{"compound": "ordered TiGe0.25Si1.75(012)", "space_group": "I212121, No. 24", "method": "r2SCAN meta-GGA", "WF [eV]": 4.29}
{"compound": "SrTa2O4", "space_group": "Pmmn", "method": "r2SCAN meta-GGA", "formation energy from the elements [eV per atom]": -2.86}
{"compound": "TbErBr3", "space_group": "Pbam", "method": "r2SCAN+rVV10", "surface energy weighted by Wulff facet area fractions [J/m^2]": 0.18, "relative area of the most exposed facet family in the Wulff construction [%]": 73, "flatness of the minimum-surface-energy crystal shape": 1, "elongation of the Wulff polyhedron": 5.4, "formation energy at a particle size of 5 nm [eV per atom]": -1.657}
{"compound": "CaYGaSe4", "space_group": "Pnma, No. 62", "system": "start: r²SCAN", "method": "GW (G0W0@r2SCAN)", "calculated E_gap [eV]": 3.43}
{"compound": "NdCuO3", "space_group": "C2/m", "method": "r2SCAN meta-GGA", "crystallographic density Dx [g/cm^3]": 6.33, "energy relative to the most stable decomposition products [meV per atom]": -12}
{"compound": "TlBi7V8O32", "space_group": "P2", "method": "DD-r2SCANH with spin-orbit coupling", "calculated E_gap [eV]": 2.75}
{"compound": "KTi12Sn2Bi4Sb8", "space_group": "P6/mmm, No. 191", "method": "r2SCAN meta-GGA", "magnetic moment [Bohr magnetons per atom]": 0.00}
{"compound": "Rb24La7ReO24", "space_group": "Pm, No. 6", "method": "r2SCANh", "formation energy from the elements [eV per atom]": -1.89}
{"compound": "Zr5CN4", "space_group": "Cmcm, No. 63", "method": "r2SCAN meta-GGA", "crystallographic density Dx [g/cm^3]": 7.09, "energy relative to the most stable decomposition products [meV per atom]": 25, "crystal binding energy relative to isolated atoms [eV per atom]": 7.27, "electronic density of states at the Fermi level N(EF) [per eV per atom]": 0.25}
{"compound": "La3BiMgO4", "space_group": "I4mm", "method": "r2SCAN meta-GGA", "crystallographic density Dx [g/cm^3]": 7.06, "energy relative to the most stable decomposition products [meV per atom]": 68, "crystal binding energy relative to isolated atoms [eV per atom]": 5.97}
{"compound": "Zr3WRe5", "space_group": "R-3m", "system": "(10-11) surface", "method": "r2SCAN meta-GGA", "γ_surf [J/m^2]": 2.91}
{"compound": "CuCd2AlTe4", "space_group": "I-4", "method": "r2SCAN+rVV10", "shear modulus G [GPa]": 19, "tensile modulus [GPa]": 51}
{"compound": "BaLa2O4", "space_group": "R3m, No. 160", "method": "HSE06 hybrid DFT", "formation energy from the elements [eV per atom]": -3.21}
{"compound": "K2CdO2", "space_group": "Pbcn", "method": "r2SCAN meta-GGA", "calculated E_gap [eV]": 1.83}
{"compound": "Cu6AgAu5", "space_group": "C2/m, No. 12", "method": "r2SCAN meta-GGA", "atomic volume [Å³/atom]": 14.5}
{"compound": "AgBi16Zr15O56", "space_group": "P1, No. 1", "method": "r2SCAN meta-GGA", "crystallographic density Dx [g/cm^3]": 7.27, "energy relative to the most stable decomposition products [meV per atom]": 34, "crystal binding energy relative to isolated atoms [eV per atom]": 5.70}
{"compound": "YHf2Au7", "space_group": "P4/nmm, No. 129", "method": "r2SCAN meta-GGA", "magnetic moment [Bohr magnetons per atom]": 0.00}
{"compound": "SnV2O6", "space_group": "P-31m, No. 162", "system": "neutral point defect Va_O, O-rich limit", "method": "r2SCAN meta-GGA", "E_form [eV]": 4.03}
{"compound": "Rh3GaAs2", "space_group": "Pnma", "method": "r2SCAN+rVV10", "formation energy from the elements [eV per atom]": -0.62}
{"compound": "NiRh3SbO8", "space_group": "R-3m, No. 166", "method": "r2SCAN+U", "shear modulus G [GPa]": 58, "tensile modulus [GPa]": 147}
{"compound": "4H-indium nitride", "method": "r2SCAN+rVV10", "crystallographic density Dx [g/cm^3]": 6.91, "energy relative to the most stable decomposition products [meV per atom]": 7, "crystal binding energy relative to isolated atoms [eV per atom]": 3.85, "experiment": "InN (hexagonal, P63mc): density 6.88 g/cm³ (298 K); InN (wurtzite, P63mc): cohesive energy 175 kcal/mol"}
{"compound": "Zr2SnO6", "space_group": "P42/mnm, No. 136", "method": "r2SCAN meta-GGA", "crystallographic density Dx [g/cm^3]": 5.80, "energy relative to the most stable decomposition products [meV per atom]": 66, "crystal binding energy relative to isolated atoms [eV per atom]": 6.57}
{"compound": "ZrWMo", "space_group": "Imma", "system": "(010) surface", "method": "r2SCAN meta-GGA", "γ_surf [J/m^2]": 2.94}
{"compound": "Ti2CuAuSi2(102)", "space_group": "Pmc21, No. 26", "method": "r2SCAN meta-GGA", "γ_surf [J/m^2]": 1.46}
{"compound": "AgCuAl2O4", "space_group": "C2/c, No. 15", "method": "r2SCAN+rVV10", "atomic volume [Å³/atom]": 10.3}
{"compound": "Pt2B", "space_group": "P-3m1, No. 164", "method": "r2SCAN+D4", "crystallographic density Dx [g/cm^3]": 17.00, "energy relative to the most stable decomposition products [meV per atom]": 102, "electronic density of states at the Fermi level N(EF) [per eV per atom]": 0.29}
{"compound": "VGaGe", "space_group": "Fdd2, No. 43", "method": "HSE06 hybrid DFT", "calculated E_gap [eV]": 0.00}
{"compound": "Rb2CuVTe2Se2", "space_group": "C2/c, No. 15", "method": "DFT (PBEsol)", "atomic volume [Å³/atom]": 31.4}
{"compound": "Li4Zr9N12", "space_group": "C2/m, No. 12", "method": "r2SCAN meta-GGA", "crystallographic density Dx [g/cm^3]": 5.74, "energy relative to the most stable decomposition products [meV per atom]": 59, "crystal binding energy relative to isolated atoms [eV per atom]": 6.26, "electronic density of states at the Fermi level N(EF) [per eV per atom]": 0.18}
{"compound": "Na2Y2CuHg2", "space_group": "I4/mmm, No. 139", "method": "r2SCAN+rVV10", "atomic volume [Å³/atom]": 24.8}
{"compound": "Co2NiGe3", "space_group": "Cmmm, No. 65", "method": "r2SCAN meta-GGA", "formation energy from the elements [eV per atom]": -0.10}
{"compound": "Rh2MnSi(211)", "space_group": "Fm-3m, No. 225", "method": "r2SCAN meta-GGA", "WF [eV]": 4.23}